Calculated properties

Within DD-PBE0 on HSE06 geometries, a F dopant on a N site paired with an In dopant on a Ga site in GaN (charge +1, spin 1/2, about Cs symmetry, nucleus: Ga with 3 N at 1.90 to 1.91 Å and 1 F at 2.10 Å, 3.33 Å from the atom with the most spin, mean of 2 alike) (remark: this charge is never the stable one) is found to have a quadrupole coupling eQVzz/h of ⁶⁹Ga of 76.8 MHz and a net spin on the atom (in its Voronoi cell) of 0.044 electrons.
A Ge dopant on a Ga site paired with a N dopant on an O site in β-Ga₂O₃ (space group C2/m) (charge +1, spin 1/2, on the Ga site with 4 O at a mean 1.84 Å and the O site with 3 Ga at a mean 1.87 Å, about C1 symmetry, nucleus: Ga with 4 O at 1.83 to 1.86 Å, 3.42 Å from the atom with the most spin) was studied in PBEsol on HSE06 geometries (remark: the sign means little, as η is near 1), where its quadrupole coupling eQVzz/h of ⁶⁹Ga equals -16.2 MHz.